Calculated properties

Task: estimate the r2SCAN+rVV10 result for koettigite (Zn3(AsO4)2·8H2O).
Answer: in-plane electron effective mass 0.42 m0, electron DOS effective mass 0.44 m0, CB effective density of states at 300 K 7.2e+18 cm^-3, gap to the next-higher conduction band 2.06 eV, hole effective mass m_h* 11 m0 and hole mass m_h along the layers 9.9 m0

Task: estimate the r²SCAN result for Ir2MnY2 in Immm.
Answer: electric field gradient (EFG) V_zz at yttrium nuclei -6.68 ×10²¹ V/m², asymmetry parameter η of the Y EFG tensor 0.45, electric field gradient (EFG) V_zz at manganese nuclei 9.41 ×10²¹ V/m², asymmetry parameter η of the Mn EFG tensor 0.51, unsigned quadrupole coupling constant (QCC) of Mn 75.1 MHz and Mn NQR frequency ν_NQR (highest line) 21.5 MHz

Task: estimate the r2SCAN+rVV10 result for C4H4BrN2O3Rb in P2_1/c.
Answer: valence-band separation E_v1 − E_v2 0.00 eV

Q: What does r²SCAN give for LaPdAg in Pnma?
A: The spectral extent of optical hyperbolicity is 0.00 eV and the avg. Im ε_inter for λ from 800 to 2500 nm is 36.

Q: What does r²SCAN give for BiNb6Ta in Pm-3?
A: The reflectance at 450 nm is 57 %, the reflectance at 550 nm is 58 %, the reflectance at 633 nm is 60 % and the reflectance at 650 nm is 61 %.

Task: estimate the r2SCAN+U result for Sn2CeCsCl8 in P-1.
Answer: ΔH_f -1.82 eV/atom

Task: estimate the r2SCAN shifted to the HSE06 gap result for Ca4NF5 in Immm.
Answer: refractive index for 589 nm light polarised parallel to the a-axis 1.73, real part of the refractive index for E ∥ b at 589 nm 1.69 and index of refraction for c-polarized light (589 nm) 1.72

Task: estimate the r²SCAN result for La3Pd2Sn3 in Cmcm.
Answer: N(E_F) with SOC 0.38 per eV per atom

Q: What does r²SCAN give for FeCu5 in Amm2?
A: The calculated E_gap is 0.00 eV.

Q: What does r²SCAN give for HfMg in R-3m?
A: The spectral extent of optical hyperbolicity is 0.00 eV and the avg. Im ε_inter for λ from 800 to 2500 nm is 36.

Task: estimate the r2SCAN+rVV10 result for CsMgUSe3 in P21/m.
Answer: ΔH_f -1.53 eV/atom

Task: estimate the HSE result for Rb4MgAs2 in R-3m.
Answer: calculated E_gap 0.91 eV

Q: What does r2SCAN+U give for Ni2Fe3WP6O24 in R3?
A: The magnetic moment per atom is 0.00 μB/atom.

Task: estimate the r2SCAN+rVV10 result for beta-AgIO3.
Answer: ΔH_f -0.37 eV/atom
Experiment gives AgIO3 (Pca21) a formation enthalpy of -171.1 kJ/mol (298 K).

Q: What does r²SCAN give for AuCaF6 in P-1?
A: The elastic constant C44 is 58.1 GPa, the elastic constant C55 is 27.2 GPa, the elastic constant C66 is 10.7 GPa, the elastic constant C14 is 12.1 GPa, the elastic constant C15 is 2.2 GPa and the elastic constant C16 is 4.2 GPa.

Task: estimate the r2SCAN+rVV10 result for InN2H5F2 in P2_1/c.
Answer: average Bader volume of In 12.4 Å³, average Bader volume of N 15.5 Å³, average Bader volume of H 3.0 Å³ and average Bader volume of F 14.6 Å³

Q: What does r²SCAN give for In2Cu9La3 in Immm?
A: The volume-specific absorption cross-section σ_abs/V of a small sphere in H₂O (400–700 nm) is 20 μm²/μm³ and the volume-specific absorption cross-section σ_abs/V of a small sphere in H₂O (700–1350 nm) is 4.6 μm²/μm³.

Task: estimate the r²SCAN result for CoMnSi2 in P2_1.
Answer: resistivity–mean free path product along the worst axis 64.5 ×10⁻¹⁶ Ω m² and spin polarization of the current -21 %

Q: What does r²SCAN give for Sr3Pt2Sn3 in C2/m?
A: The volume-specific absorption cross-section σ_abs/V of a small sphere in H₂O (400–700 nm) is 28 μm²/μm³ and the volume-specific absorption cross-section σ_abs/V of a small sphere in H₂O (700–1350 nm) is 6.5 μm²/μm³.

Task: estimate the r2SCAN+rVV10 result for InCmSe2 in R-3m.
Answer: energy above the ground-state hull 69 meV atom⁻¹, cohesive energy of the solid 4.44 eV/atom, density 7.41 g/cc, total magnetic moment 0.00 μB per formula unit and E_form (SOC) -1.371 eV/atom

Q: What does r2SCAN+U give for PtMnF6 in R-3?
A: The elastic constant C11 is 48.5 GPa, the elastic constant C12 is 3.8 GPa, the elastic constant C13 is 30.2 GPa, the elastic constant C33 is 74.0 GPa, the elastic constant C44 is 39.0 GPa and the elastic constant C14 is -18.0 GPa.

Q: What does r²SCAN give for InHf3 in Pm-3m?
A: The ε_2^inter(3 eV) is 13 and the ε_2^inter(5 eV) is 7.7.

Q: What does r²SCAN give for BaMgZn in P21/c?
A: The unscreened Drude plasma energy is 2.19 eV, the minimum principal-axis bare plasma energy ħω_p,min is 1.96 eV, the lowest plasmon excitation energy is 9.23 eV, the −Re(ε)/Im(ε) at a wavelength of 633 nm is 0.78, the opaque-surface solar absorptance α_sol is 34 % and the luminous transmittance T_lum for a 10 nm thin film is 38 %.

Q: What does r2SCAN+U give for CaNbWO6 in Pc?
A: The average spin moment per W atom including induced moments is 1 Bohr magnetons.

Task: estimate the r²SCAN result for In3CuSc2 in Pmm2.
Answer: electronic density of states at the Fermi level N(E_F) 0.56 per eV per atom

Q: What does r²SCAN give for YClF2 in Cmcm?
A: The valence-band separation E_v1 − E_v2 is 0.60 eV.

Task: estimate the r²SCAN result for Cu2Ni3Si2 in R-3m.
Answer: plasma energy ħω_p 5.62 eV, root-mean-square Fermi velocity 6.51 ×10⁵ m/s, ρ_0 × λ 10.5 ×10⁻¹⁶ Ω m², lowest plasma frequency ω_p 4.20 eV, plasma frequency along the direction where it is highest 6.21 eV and figure of merit ρλ along the optimal transport axis 9.01 ×10⁻¹⁶ Ω m²

Task: estimate the r2SCAN+rVV10 result for YbCdO2H2Br2 in P3m1.
Answer: real permittivity ε′ at 633 nm 4.0 and imaginary part of the dielectric function at 633 nm 0.71

Q: What does r2SCAN shifted to the HSE06 gap give for Ca3Al2As4 in C2/c?
A: The calculated optical absorption onset relative to E_g is 0.67 eV, the photon energy at which the direct absorption coefficient reaches 10 μm⁻¹ is 2.74 eV, the direct absorption coefficient at 589 nm is 0.30 per μm and the ideal solar conversion efficiency of a 0.5 micron thick PV cell without phonon-assisted absorption is 12.7 %.

Task: estimate the r2SCAN+rVV10 result for Zn2K2Te2S in C2/m.
Answer: m_e* along b 0.17 m0, electron effective mass at 12° from the normal to the bc plane 0.46 m0 and effective electron mass at 12° to the c direction 1.6 m0

Task: estimate the r2SCAN+U result for CaNpTiO6 in P-31c.
Answer: electric field gradient (EFG) V_zz at calcium nuclei -0.125 ×10²¹ V/m², asymmetry parameter η of the Ca EFG tensor 0.00, unsigned quadrupole coupling constant (QCC) of Ca 0.123 MHz, Ca NQR frequency ν_NQR (highest line) 0.026 MHz, electric field gradient (EFG) V_zz at titanium nuclei 1.48 ×10²¹ V/m² and asymmetry parameter η of the Ti EFG tensor 0.00

Task: estimate the r2SCAN+rVV10 result for Ag2ReCl6 in R-3.
Answer: average spin moment per Re atom including induced moments 3 Bohr magnetons